Formula & Space group & System & Functional & Remark & Result \\
\hline
Y-substituted Al0.67Sc0.33N in the zinc blende structure, with an Y cation site fraction of 16.7% & - & no applied stress, one SQS realization with cell contents Al24Sc16Y8N48 & r²SCAN+rVV10 & the same calculation in HSE06 missed its lab check & computed band gap (counting any defect levels) 2.76 eV \\
Chevrel phase InMo6S8 & - & - & r2SCAN & - & lattice constant a (hexagonal axes) 9.401 Å; lattice constant c (hexagonal axes) 10.928 Å \\
wurtzite-type ZnS with cadmium substituted on 25% of the cation sites & - & no applied stress, one SQS realization with cell contents Zn36Cd12S48 & LDA & the same calculation in HSE06 missed its lab check & computed band gap (counting any defect levels) 1.78 eV \\
one Mo adatom on free-standing monolayer 1H-MoS2 with a 21.8° pentagon-heptagon tilt boundary containing S-S bonds & - & where the atom settles on the sheet & r²SCAN+rVV10 & - & Bader charge of Mo 1.16 e; shortest Mo-S distance 2.34 Å; shortest Mo-Mo distance 2.54 Å \\
SiH2I2 on Si-terminated HfSi(210) (b < c < a setting) & - & - & rev-vdW-DF2 & this method missed its lab check on binding energies; some starts fell apart, so it may be short-lived & harmonic free energy of adsorption at 10 Pa (200 °C) -0.77 eV; harmonic free energy of adsorption at 10 Pa (300 °C) -0.50 eV; harmonic free energy of adsorption at 10 Pa (400 °C) -0.23 eV \\
cadmium–mercury neutral-atom pair in isolation & - & lowest-energy state found, with respect to the isolated atoms & scalar-relativistic r²SCAN & not checked against measurements & interaction energy (2.6 Å apart) 0.275 eV; interaction energy (2.8 Å apart) 0.040 eV; interaction energy (3 Å apart) -0.052 eV \\
otherwise H-covered Si(001)-2×1 with rebonded SB steps & - & reaction NH3(g) → NH2* + H* (dissociative adsorption) at two neighbouring rebonded atoms at a step's foot (bare Si and bare Si), 4.73 nm² cell & r²SCAN+rVV10 & this method missed its lab check on barriers & activation barrier (from the adsorbed state) 0.35 eV; transition-state energy (relative to the separated reactants) -0.97 eV; reverse barrier 1.59 eV \\
interstitial O solute at the asymmetric 52.2° Σ75 (3 -4 0)/(2 -11 10) boundary in fcc Cu & - & MLFF-screened site, rank 50 out of 96 counting from the most stable, areal solute concentration 1.04 atoms/nm² & r2SCAN & not checked against measurements & segregation energy from its most stable site in bulk Cu (negative if bound) -0.80 eV \\
amorphous gallium-zinc oxide (2:1 Ga:Zn) & - & Ga atom (bonded to 5 O; to 4 O without the defect; 3.80 Å from the defect) at interstitial H (charge -1; as H on metal; nearest metals Ga at 1.7 Å, Ga at 1.8 Å, Ga at 3.2 Å, Ga at 3.3 Å and Ga at 3.6 Å) & r2SCAN & not checked against measurements; a learned potential made the glass; usually not the lowest form at this charge; includes a lasting rearrangement of the glass; without the cell's charged background, about 0.2 eV higher per unit of positive charge; with the core hole its sign may differ & initial-state Ga 1s binding-energy shift (relative to its element's mean in the defect-free film) -0.42 eV; initial-state Ga 1s binding-energy shift (relative to the same atom without the defect) 0.10 eV \\
gas-phase reaction Al(MeCp)Cl2 → AlHCl2 + cyclo[C(CH2)CHCHCHCH] & - & - & optB88-vdW//PBE0-D3(BJ) & not checked against measurements & reaction enthalpy at 298 K 173.3 kJ/mol \\
intermediate of the gas-phase reaction Hf(CH3O)(MeCp)2(CH3) + cyclo[OSiH2OSiH2] → Hf(OSiH2OSiH2OCH3)(MeCp)2(CH3) & - & singlet, with both the old and the new bonds; second reactant: a molecular model of a siloxane ring of two Si; surface modeled: silica & ωB97M-V//ωB97X-D3(BJ) & not checked against measurements & enthalpy at 298 K relative to the separated reactants -98.9 kJ/mol \\
a 5-atom Ni cluster on bare tetragonal W2N(001), of the β-Mo2N type & - & unreacted with the surface & RPBE & the same calculation in r2SCAN+rVV10 missed its lab check; rests on an intact structure that is metastable against reacting with the surface; the surface is metastable, as it has a lower form & energy of the heaped or upright form less the flat-lying form 1.31 eV \\
monoclinic HfO2 & P21/c & F on O's site next to interstitial H, charge 0, at a 3-fold site of O, C1 symmetry, local vibrational mode: the highest of 3 & r2SCAN & - & share of the mode's kinetic energy (on the defect's H) 0.97 \\
aqueous [Pb(HO2)3]⁻ & - & distorted trigonal pyramidal, singlet, ligand bound by 3 O, protonated at O ×3; ligand, in any protonation state: peroxide & B3LYP-D4/C-PCM with no outer waters & - & O-H bond length of the most positive H 1.005 Å; zero-point energy 130.6 kJ/mol; coordination number of Pb 3 \\
amorphous InGaZnO4 of low density (4.75 g/cm³) & - & O atom (bonded to 1 In, 1 Ga and 2 Zn; 2.91 Å from the defect) at an O vacancy holding one H (charge +1; as H on metal; the missing O was bonded to 1 Ga and 2 Zn; nearest metals Ga at 1.8 Å, Zn at 2.1 Å, Zn at 2.8 Å, In at 3.1 Å and Ga at 3.7 Å) & r2SCAN & not checked against measurements; a learned potential made the glass; without the cell's charged background, about 0.2 eV higher per unit of positive charge; with the core hole its sign may differ & initial-state O 1s binding-energy shift (relative to its element's mean in the defect-free film) 1.02 eV; initial-state O 1s binding-energy shift (relative to the same atom without the defect) 0.27 eV \\
reaction [ScBr3]2(g) → 2 ScBr3(s) & - & - & RPBE//rev-vdW-DF2 & this method missed its lab check, putting depositions too far uphill & electronic reaction energy -0.47 eV; reaction free energy with each gas at 1 bar (200 °C) 0.73 eV; reaction free energy with each gas at 1 bar (300 °C) 0.97 eV; reaction free energy with each gas at 1 bar (400 °C) 1.20 eV \\